DFT results

| Compound | Symmetry | Functional | E − E(I4mm ordering) [meV per atom] |
|---|---|---|---|
| Cs4Ca4AsPSb2 | C2 | DFT (PBEsol) | -3.899 |
| KRb3Li4Te4 | Pmm2 | HSE06 hybrid DFT | -0.233 |
| BaSrHfS4 | Cmcm | r2SCAN meta-GGA | 0.848 |